compound  space group  system  functional  remark  result
AlBTe<sub>4</sub>Zn  I-4  -  DFT (PBEsol)  -  effective mass of electrons 0.41 mₑ
HgMgS<sub>2</sub>  I-42d  -  r2SCAN meta-GGA  -  formation energy per atom -0.94 eV atom⁻¹
Cr6O  P-31m  -  DFT (PBEsol)  -  DOS near E<sub>F</sub> (about ±0.2 eV) 1.064 states/eV per atom; shear modulus (VRH average) 58.35 GPa; VRH Young's modulus 163.4 GPa; elastic stiffness constant C<sub>11</sub> 391.1 GPa; elastic stiffness constant C<sub>12</sub> 211.9 GPa; elastic stiffness constant C<sub>13</sub> 203.7 GPa
AgV<sub>3</sub>  Cmmm  -  DFT-LDA  -  formation energy per atom 0.12 eV atom⁻¹
MnP-type zirconium monotelluride  -  -  HSE06 hybrid DFT  -  calculated energy band gap 0.00 eV
BrCsF<sub>2</sub>  R-3m  -  RS-DDH  -  calculated energy band gap 6.75 eV
2H-vanadium ditelluride  -  -  HSE03  -  largest local spin magnetic moment μ<sub>spin</sub> 1.417 μ_B
delafossite CuO<sub>2</sub>Y  R-3m  +0.8% biaxial strain parallel to (0001)  WC  -  elastic strain energy 1.122 meV atom⁻¹; average in-plane stress (σ<sub>xx</sub> + σ<sub>yy</sub>)/2 (tensile > 0) 1.473 GPa
Cu2CdPbS2Se2  Fmm2  on the lattice of Cu2CdVS2Se2  r2SCAN meta-GGA  -  DOS near E<sub>F</sub> (about ±0.2 eV) 0.103 states/eV per atom
AuIr<sub>4</sub>Lu  F-43m  -  WC  doubtful: it includes the strain energy of another functional's geometry  formation energy per atom -0.19 eV atom⁻¹
HfN<sub>4</sub>Ta<sub>3</sub>  Pmmm  -  PET-OMAD-S (machine-learned potential)  -  atomic volume 10.6 Å^3/atom
GeRe  P2<sub>1</sub>3  -  r2SCAN meta-GGA  -  atomic volume 14.7 Å^3/atom
Hf<sub>8</sub>Pd  I4/mmm  -  DFT (PBEsol)  without LO-TO splitting  highest phonon wavenumber at q = 0 (without LO–TO splitting) 147 1/cm
Ba<sub>2</sub>O<sub>4</sub>V  I4/mmm  +3% biaxial strain parallel to (100)  r2SCAN meta-GGA  without LO-TO splitting  highest phonon wavenumber at q = 0 (without LO–TO splitting) 543 1/cm
BaMgPdZn  Cm  -  BEEF-vdW  -  calculated energy band gap 0.00 eV
YNiZn4  P-6m2  -  MACE-MPA-0 (machine-learned potential)  -  atomic volume 16.0 Å^3/atom
Fe6Co2NiSi3  Imm2  -  HSE06 hybrid DFT  -  calculated energy band gap 0.00 eV
Cu<sub>2</sub>Ge  P-62m  -  PET-OMat-S (machine-learned potential)  -  formation energy per atom 0.06 eV atom⁻¹
Fe<sub>3</sub>Ni<sub>2</sub>Pt  P3m1  -  DFT (PBEsol)  without LO-TO splitting  highest phonon wavenumber at q = 0 (without LO–TO splitting) 317 1/cm
La<sub>2</sub>TeTi  R-3m  same cell size and shape as La<sub>2</sub>IrTe  HSE06 hybrid DFT  -  magnetic moment per atom 0.62 μB/atom
Al<sub>4</sub>GaInN<sub>3</sub>P<sub>3</sub>  Cm  uniaxial strain ∥ [100]: +3%  r2SCAN-L  -  calculated energy band gap 0.27 eV
Al<sub>4</sub>S<sub>3</sub>Se<sub>3</sub>  Cm  -  r2SCAN+D4  doubtful  effective mass of electrons 0.41 mₑ
TiMoTe4  Pmmn  -  SCAN+rVV10  -  atomic volume 26.0 Å^3/atom
calcium arsenide  P-3m1  -  DFT (PBEsol)  -  shear modulus (VRH average) 15.27 GPa; VRH Young's modulus 39.69 GPa; elastic stiffness constant C<sub>11</sub> 79.13 GPa; elastic stiffness constant C<sub>12</sub> 35.97 GPa; elastic stiffness constant C<sub>13</sub> 36.70 GPa